First-principles data

Mo1 N2 W2 Zr1(110) surface (space group P4mm), film thickness 6.4 Å | DFT-r2SCAN | surface energy: 1.99 J/m2